DFT results

Calculations on vacancy-mediated migration of iron in Rh-Al compound RhAl in Pm-3m (on the Al sublattice, in a pair with one Al vacancy) with DFT-r2SCAN (remark: not checked against measurements) yield a solute–vacancy binding enthalpy at 0 K (positive when the pair is bound) of -0.05 eV.

Calculations on Os migration by the vacancy mechanism in RuSi in Pm-3m (on Ru's site, paired with a vacancy of Ru) with optB86b-vdW on r2SCAN geometries (remark: not checked against measurements) yield a solute–vacancy binding enthalpy at 0 K (positive when the pair is bound) of 0.05 eV.

Calculations on Bi migration by the vacancy mechanism in MoC in P-6m2 (on Mo's site, paired with a vacancy of Mo) with PBEsol on r2SCAN geometries (remark: not checked against measurements; the host rearranges differently round the pair and the lone vacancy) yield a solute–vacancy binding enthalpy at 0 K (positive when the pair is bound) of 1.51 eV.

With DFT-r2SCAN, we obtain for vacancy-mediated migration of nickel in hafnium carbide (HfC) in Fm-3m (on the C sublattice, in a pair with one C vacancy) (remark: not checked against measurements) a solute–vacancy binding enthalpy at 0 K (positive when the pair is bound) of 0.14 eV.

Calculations on vacancy-mediated migration of tungsten in Pt-Al compound PtAl2 in Fm-3m (on the Al sublattice, in a pair with one Al vacancy) with PBEsol on r2SCAN geometries (remark: not checked against measurements) yield a solute–vacancy binding enthalpy at 0 K (positive when the pair is bound) of 0.02 eV.

With RPBE on r2SCAN geometries, we obtain for vacancy-mediated migration of tungsten in Ru-Al compound RuAl in Pm-3m (begun from W on an Ru site and an Ru vacancy, lowest pair configuration with W relocated to an Al site) (remark: not checked against measurements; the host rearranges differently round the pair and the lone vacancy) a solute–vacancy binding enthalpy at 0 K (positive when the pair is bound) of 0.72 eV.

Calculations on vacancy-mediated migration of germanium in tantalum nitride (TaN) in P-6m2 (on the N sublattice, in a pair with one N vacancy) with DFT-r2SCAN (remark: not checked against measurements; may not be converged with the cell's size) yield a solute–vacancy binding enthalpy at 0 K (positive when the pair is bound) of 0.60 eV.

Calculations on vacancy-mediated migration of yttrium in titanium carbide (TiC) in Fm-3m (on the Ti sublattice, in a pair with one Ti vacancy) with optB86b-vdW on r2SCAN geometries (remark: not checked against measurements) yield a solute–vacancy binding enthalpy at 0 K (positive when the pair is bound) of 1.03 eV.